DFT (r2SCAN) predicts that Ba3 N4 Sn3 (P2_1, monoclinic) has a ρ_calc of 5.20 g/cm^3, a decomposition energy (negative if stable) of 37 meV atom⁻¹, a cohesive energy per atom of 4.09 eV atom⁻¹ and a N(E_F) of 0.19 per eV per atom.
DFT (r2SCAN) predicts that Ir6 Nb1 Ta1 (Fm-3m, cubic) has a ρ_calc of 20.00 g/cm^3, a decomposition energy (negative if stable) of 5 meV atom⁻¹, a cohesive energy per atom of 7.86 eV atom⁻¹ and a N(E_F) of 0.30 per eV per atom.
When Fe2 Mn1 O4 (spinel, Fd-3m) is measured, the density is 4.8 g/cm³. r²SCAN+U+rVV10 predicts that Fe2 Mn1 O4 (R3m, rhombohedral) has a ρ_calc of 4.76 g/cm^3 and a decomposition energy (negative if stable) of 107 meV atom⁻¹.
r²SCAN+rVV10 predicts that Al2 Hf1 Se5 (R3m, rhombohedral) has a ρ_calc of 5.47 g/cm^3, a decomposition energy (negative if stable) of 17 meV atom⁻¹ and a cohesive energy per atom of 4.65 eV atom⁻¹.
DFT (r2SCAN) gives Co2 K2 O5 (Cmcm, orthorhombic) a ρ_calc of 2.70 g/cm^3 and a cohesive energy per atom of 4.15 eV atom⁻¹.
DFT (r2SCAN) predicts that Fe4 P2 Si2 Sr1 (P4/mmm, tetragonal) has a ρ_calc of 5.33 g/cm^3, a decomposition energy (negative if stable) of 60 meV atom⁻¹, a cohesive energy per atom of 4.56 eV atom⁻¹ and a N(E_F) of 0.23 per eV per atom.
r²SCAN+U+rVV10 predicts that Fe1 Mn2 O6 W1 (P1, triclinic) has a ρ_calc of 6.61 g/cm^3 and a decomposition energy (negative if stable) of 30 meV atom⁻¹.
DFT (r2SCAN) gives Mn3 N2 Ni3 (C2, monoclinic) a ρ_calc of 7.06 g/cm^3, a decomposition energy (negative if stable) of 247 meV atom⁻¹, a cohesive energy per atom of 4.30 eV atom⁻¹ and a N(E_F) of 0.53 per eV per atom.